First-principles data

tetragonal Rh<sub>4</sub>FeCr<sub>3</sub> in I4/mmm, #139 by r2SCAN → 3d orbital population per Cr atom (occupied states) 4.9, Cr 3d-band center vs. E<sub>F</sub> (occupied states) -2.02 eV, 3d orbital population per Fe atom (occupied states) 6.5, Fe 3d-band center vs. E<sub>F</sub> (occupied states) -3.51 eV, 4d orbital population per Rh atom (occupied states) 8.3, Rh 4d-band center vs. E<sub>F</sub> (occupied states) -2.84 eV
K2TlUSe4 in P2/m by r2SCAN+rVV10 → 5f orbital population per U atom (occupied states) 2.8, occupied U 5f band centre relative to the VBM -1.03 eV, 4p orbital population per Se atom (occupied states) 4.6, occupied Se 4p band centre relative to the VBM -1.99 eV
cubic Np<sub>3</sub>PbCs<sub>4</sub>O<sub>12</sub> in Im-3m, #229 by r2SCAN+U → 6d orbital population per Np atom (occupied states) 1.7, occupied Np 6d band centre relative to the VBM -3.00 eV, 5f orbital population per Np atom (occupied states) 3.6, occupied Np 5f band centre relative to the VBM -1.35 eV, 2p orbital population per O atom (occupied states) 4.6, occupied O 2p band centre relative to the VBM -1.86 eV
orthorhombic In<sub>3</sub>Ir in Pnma, #62 by r2SCAN → 5d orbital population per Ir atom (occupied states) 8.1, Ir 5d-band center vs. E<sub>F</sub> (occupied states) -2.82 eV, 5s orbital population per In atom (occupied states) 1.1, In 5s-band center vs. E<sub>F</sub> (occupied states) -5.90 eV, 5p orbital population per In atom (occupied states) 1.9, In 5p-band center vs. E<sub>F</sub> (occupied states) -3.89 eV
orthorhombic NiMoGe in Pnma, #62 by r2SCAN → 4d orbital population per Mo atom (occupied states) 5.4, Mo 4d-band center vs. E<sub>F</sub> (occupied states) -2.83 eV, 3d orbital population per Ni atom (occupied states) 8.9, Ni 3d-band center vs. E<sub>F</sub> (occupied states) -2.41 eV, 4s orbital population per Ge atom (occupied states) 1.3, Ge 4s-band center vs. E<sub>F</sub> (occupied states) -10.23 eV
SrRhH5 in Pbcm by r2SCAN → 4d orbital population per Rh atom (occupied states) 8.3, occupied Rh 4d band centre relative to the VBM -2.36 eV, 1s orbital population per H atom (occupied states) 1.3, occupied H 1s band centre relative to the VBM -3.65 eV
ScTi2InN in P4/mmm by r2SCAN → 5p orbital population per In atom (occupied states) 2.7, In 5p-band center vs. E<sub>F</sub> (occupied states) -2.44 eV, 2p orbital population per N atom (occupied states) 4.2, N 2p-band center vs. E<sub>F</sub> (occupied states) -5.08 eV
CuMnAsS4 in Imma by r2SCAN → 3d orbital population per Cu atom (occupied states) 9.6, Cu 3d-band center vs. E<sub>F</sub> (occupied states) -2.54 eV, 3d orbital population per Mn atom (occupied states) 5.3, Mn 3d-band center vs. E<sub>F</sub> (occupied states) -3.63 eV, 4s orbital population per As atom (occupied states) 1.8, As 4s-band center vs. E<sub>F</sub> (occupied states) -10.75 eV
tetragonal In<sub>2</sub>Y<sub>5</sub>As in I4/mcm, #140 by r2SCAN → 4d orbital population per Y atom (occupied states) 2.0, Y 4d-band center vs. E<sub>F</sub> (occupied states) -1.70 eV, 5s orbital population per In atom (occupied states) 1.1, In 5s-band center vs. E<sub>F</sub> (occupied states) -5.87 eV, 5p orbital population per In atom (occupied states) 2.5, In 5p-band center vs. E<sub>F</sub> (occupied states) -1.82 eV
cubic Mg<sub>2</sub>Ag<sub>2</sub>F<sub>7</sub> in Fd-3m, #227 by r2SCAN → 4d orbital population per Ag atom (occupied states) 9.6, Ag 4d-band center vs. E<sub>F</sub> (occupied states) -1.77 eV, 2p orbital population per F atom (occupied states) 5.8, F 2p-band center vs. E<sub>F</sub> (occupied states) -3.31 eV
triclinic C<sub>15</sub>H<sub>12</sub>AuNO<sub>2</sub> in P-1, #2 by r2SCAN+rVV10 → 2p orbital population per C atom (occupied states) 2.8, occupied C 2p band centre relative to the VBM -4.65 eV, 2p orbital population per O atom (occupied states) 4.4, occupied O 2p band centre relative to the VBM -3.84 eV
orthorhombic Sn<sub>2</sub>SrSe<sub>3</sub> in Pmc2<sub>1</sub>, #26 by r2SCAN+rVV10 → 5s orbital population per Sn atom (occupied states) 1.8, occupied Sn 5s band centre relative to the VBM -6.16 eV, 5p orbital population per Sn atom (occupied states) 1.8, 4p orbital population per Se atom (occupied states) 4.8, occupied Se 4p band centre relative to the VBM -2.90 eV
rhombohedral AgRh<sub>2</sub>NiSc<sub>4</sub> in R-3m, #166 by r2SCAN → 4d orbital population per Ag atom (occupied states) 9.7, Ag 4d-band center vs. E<sub>F</sub> (occupied states) -5.75 eV
Ca2Pt5Cu2In in P4/mbm by r2SCAN → 5p orbital population per In atom (occupied states) 2.3, In 5p-band center vs. E<sub>F</sub> (occupied states) -3.53 eV
UCl3F in C2/m by r2SCAN+rVV10 → 6d orbital population per U atom (occupied states) 1.5, occupied U 6d band centre relative to the VBM -4.43 eV, 5f orbital population per U atom (occupied states) 2.8, occupied U 5f band centre relative to the VBM -0.96 eV, 3p orbital population per Cl atom (occupied states) 5.2, occupied Cl 3p band centre relative to the VBM -3.13 eV
rhombohedral Y<sub>3</sub>DyLi<sub>4</sub>S<sub>8</sub> in R-3m, #166 by r2SCAN → 5d orbital population per Dy atom (occupied states) 1.8, 4d orbital population per Y atom (occupied states) 1.8, 3p orbital population per S atom (occupied states) 4.9, occupied S 3p band centre relative to the VBM -1.77 eV